DFT results

Formula; Space group; System; Theory; Remark; Result
monoclinic ZrO2; P21/c; Cd on Zr's site, net spin 1 μB at charge +1 and 0 μB at charge 0; r2SCAN; "the same atoms are lower as another defect; such energies were too low in their lab check"; E_em^vert (e⁻ capture, initial q = +1) 3.08 eV
CH3 adsorbed on Si-terminated NbSi2(10-12) precovered with 6.5 Br per nm²; -; 1.53 nm² cell; rev-vdW-DF2; the surface itself rearranges; "minimum bond length from adsorbed-species carbon to surface silicon 1.90 Å; maximum C-H bond length within the adsorbate 1.10 Å"